Formula, Space group, Theory, Enthalpy of formation [eV per atom]
B2Se4Zn, No. 121, r2SCAN+rVV10, -0.24
MgVN2, R-3m, GGA-PBEsol, -1.08
C2PTa3, No. 160, r²SCAN, -0.76
GaO2Tl, No. 122, r2SCAN+rVV10, -1.57
Cd7Ga3S7Sb3, No. 25, r²SCAN, -0.62
RhNbO4, I41md, r²SCAN, -2.07
Sr2OI2, Ibam, r²SCAN, -2.40
Y4BS3, Pm-3m, r²SCAN, -1.84
Ba3NiO5Sr, No. 129, r2SCAN+U, -2.53
DyS2Sb3Se4, No. 11, r2SCAN+rVV10, -0.78
InGa3N4, P-43m, r2SCAN+rVV10, -0.52
As4Sc5Se, No. 87, r²SCAN, -1.69